Compound & Symmetry & System & Theory & Remark & Result \\
\hline
WTiC2 & P-6m2 & (11-20) surface, 7.2 Å film & r²SCAN & doubtful: the k-mesh, or the interpolation on it, may be too coarse & DOS near E$_{F}$ (about ±0.2 eV) 0.519 states/eV per atom \\
orthorhombic NaSn$_{2}$ & Fmmm & - & PBEsol & - & cell parameter a 4.582 Å; b-axis length 5.221 Å; unit cell dimension c 13.49 Å; calculated density 5.359 g/cm3; avg. NN distance r$_{NN}$ 3.123 Å; shortest interatomic contact 3.033 Å \\
BAlSbAs & P1 & neutral Al vacancy (site 3 of 4), 48-atom cell & PBEsol & - & average displacement of first-nearest-neighbor atoms away from the defect site -0.327 Å; max. displacement of host atoms 0.515 Å \\
monoclinic GaAl$_{2}$As$_{2}$P & Cm & (010)-oriented surface, 4.0 Å thick film & AM05 & - & valence band maximum below the vacuum level 5.57 eV \\
tetragonal ordered Sr$_{2}$Zr$_{0.5}$Ti$_{0.5}$MnO$_{6}$ & I4/mmm & - & PET-OMat-S (machine-learned potential) & not the ground state & Voigt–Reuss–Hill shear modulus 93.30 GPa; Young's modulus (Voigt–Reuss–Hill average) 229.4 GPa; largest normal-mode wavenumber at the simulation cell's Brillouin-zone center 846.0 cm⁻¹ \\
O1-cobalt(IV) oxide & P$\bar{3}$m1 & freestanding sheet, 1L nanosheet & HSE06 & - & largest local magnetic moment (spin contribution) 1.146 μ_B \\
W2MoGeSi5 & I4mm & - & PBE & - & DOS near E$_{F}$ (about ±0.4 eV) 0.151 states/eV per atom \\
AlCu & - & (100)-cut slab, thickness ≈ 9 Å, Ti substituted for the outermost Al & r²SCAN & - & DOS near E$_{F}$ (about ±0.2 eV) 0.420 states/eV per atom \\
cubic RuRh$_{3}$ & Pm$\bar{3}$m & - & PBEsol+D3(BJ)-ATM & - & volume 13.2 Å³ per atom \\
monoclinic Fe$_{2}$CoNi & Cm & - & SevenNet-0 (machine-learned potential) & - & lowest zone-center optical phonon frequency (negative if imaginary) 92.81 cm⁻¹ \\
monoclinic ordered Na$_{0.5}$Li$_{0.5}$YSe$_{2}$ & C2/m & neutral lithium vacancy, 32-atom cell, μ$_{i}$ = μ$_{i}$(pure element) & PBEsol & - & formation enthalpy 3.08 eV \\
orthorhombic TaW$_{3}$Se$_{8}$ & Pmm2 & - & PBEsol & - & DOS near E$_{F}$ (about ±0.4 eV) 0.260 states/eV per atom \\
monoclinic ordered PtGe$_{0.5}$Si$_{0.5}$ & P2$_{1}$/m & - & PET-OMAD-S (machine-learned potential) & - & compression modulus 171 GPa \\
W2Se3Te & P-3m1 & neutral Te vacancy, 36-atom cell, from the pure elements & r²SCAN+rVV10 & doubtful: it includes the strain energy of another functional's geometry & formation enthalpy 2.53 eV \\
GaAlN2 & R3m & (11-20) surface, 9.4 Å film & LDA & - & electron affinity χ 3.87 eV \\
SnSi5C4Ge2 & P3m1 & neutral Si-on-Ge antisite (3-fold site), 48-atom cell, from the pure elements & PBE & - & formation enthalpy -0.31 eV \\
orthorhombic Hf$_{3}$ZrCN & Amm2 & (010)-oriented surface, 7.5 Å thick film & PBE & doubtful: it includes the strain energy of another functional's geometry & surface energy 2.23 J/m^2 \\
trigonal ordered Cd$_{0.5}$Hg$_{0.5}$Se & P3m1 & (11$\bar{2}$0)-oriented surface, 8.7 Å thick film & PBE & - & valence band maximum below the vacuum level 5.53 eV \\
orthorhombic ordered In$_{0.75}$Ga$_{0.25}$P$_{0.5}$As$_{0.5}$ & Amm2 & neutral arsenic antisite on the indium site (site 1 of 2), supercell of 32 atoms & PBEsol & - & net spin magnetic moment per cell 0.098 μ_B; largest local magnetic moment (spin contribution) 0.013 μ_B \\
orthorhombic WVO$_{4}$ & Cmmm & - & PBE & - & lowest zone-center optical phonon frequency (negative if imaginary) 140.8 cm⁻¹ \\
GeBiSbTe4 & R3m, rhombohedral & - & vdW-DF-C09 & doubtful: it includes the strain energy of another functional's geometry & ΔH$_{f}$ -0.16 eV per atom \\
triclinic In$_{4}$Ga$_{2}$AsP$_{2}$Sb$_{3}$ & P1 & - & PBEsol & - & energy relative to the composition-weighted average of In$_{4}$Ga$_{2}$P$_{3}$Sb$_{3}$ and In$_{4}$Ga$_{2}$As$_{3}$Sb$_{3}$ in their C2 forms -0.577 meV per atom \\
Ti & - & (001) film, about 12 Å thick, with Sb for the outermost Ti & PBEsol & - & WF 4.22 eV \\
Ni3Zn2Al & P4/mmm & - & MACE-MPA-0 (machine-learned potential) & without LO-TO splitting & top zone-centre optical mode 300 cm⁻¹ \\